Computed values

amorphous InGaZnO4 of low density (5.24 g/cm³), O atom (neighbours Ga at 1.83 Å (which has 4 O), Ga at 1.89 Å (4 O), Zn at 1.94 Å (4 O)), defect-free, quenched sample 4 by HSE06 ΔSCF on r2SCAN geometries (remark: not checked against measurements; a learned potential made the glass) → core-level O 1s binding-energy shift (relative to its element's mean in the defect-free film) 0.07 eV
(101) surface of α-cristobalite SiO2 with a single-silanol density of 4.9 nm⁻², O atom (in a molecule with no bond to the surface; bonded to C and Si; accepting an H bond from O) of intact adsorbed SiMe3(OEt), coverage 0.61 per nm² by PBEsol ΔSCF on r2SCAN+rVV10 geometries (remark: not checked against measurements) → core-level O 1s binding-energy shift (relative to O bonded to C and Si in gaseous SiMe3(OEt)) 0.39 eV